First-principles data

Ir on Si's site in 4H-SiC (P63mc) (4H polytype, charge -2, spin 3/2, on the hexagonal site of Si, about C3v symmetry, nucleus: C with 3 Si at 1.82 to 1.83 Å and 1 Ir at 2.08 Å, 2.08 Å from the atom with the most spin) was studied in r²SCAN on HSE06 geometries (remark: in a test radical the isotropic part was over 25% off the all-electron value), where its A$_{iso}$(¹³C) equals 7.64 MHz and its axial component b of the carbon-13 hyperfine tensor (A∥ = a + 2b) equals 3.03 MHz.
A pair made of O at a substitutional site and S at a substitutional site in cubic diamond (C) (charge +1, spin 1/2, about Cs symmetry, nucleus: C with 4 C at 1.53 to 1.55 Å, 2.34 Å from the atom with the most spin) was studied in HSE, where its A$_{iso}$(¹³C) equals 20.9 MHz, its axial component b of the carbon-13 hyperfine tensor (A∥ = a + 2b) equals 2.55 MHz, its Voronoi atomic spin population ρ equals 0.021 electrons, its s-orbital spin population in the atom's PAW sphere equals 0.003 electrons and its PAW-sphere p spin population of the atom equals 0.010 electrons.